With HSE06 on r2SCAN geometries, we obtain for a Zn atom (neighbours O at 1.86, 1.86 and 1.92 Å; H at 1.68 Å; nearest metal Zn at 3.08 Å; 1.68 Å from the defect) at interstitial H (charge 0; as H on metal; nearest metals Zn at 1.7 Å, Zn at 2.8 Å, Ga at 3.2 Å, Ga at 3.3 Å and Ga at 3.4 Å) in a-GaZnO (Ga:Zn = 2:1) (remark: a learned potential made the glass; the isotropic part lacks core polarization; this form is never the stable one in HSE06) an isotropic ⁶⁷Zn hyperfine coupling of -75.0 MHz, a principal ⁶⁷Zn hyperfine value (smallest in size) of -43.0 MHz, a principal ⁶⁷Zn hyperfine value (middle in size) of -85.0 MHz and a principal ⁶⁷Zn hyperfine value (largest in size) of -98.0 MHz.

Calculations on the reaction N-H* + Mo(NMe2)4 → N-Mo(NMe2)3* + HNMe2 (Mo(NMe2)4 = tetrakis(dimethylamido)molybdenum) on amorphous Si3N4 with 4.3 NH2 and 4.3 NH per nm² (1.16 nm² cell, gas at 10 Pa) with transition-state theory on ωB97M-V//r2SCAN+rVV10 (remark: r2SCAN+rVV10 missed its lab check on sticking probabilities; its edge-sharing tetrahedra may be unusually reactive; one patch of a glass that a learned potential made; the slab has a lower form) yield a log10 of the reaction probability per collision (250 °C) of -5.3.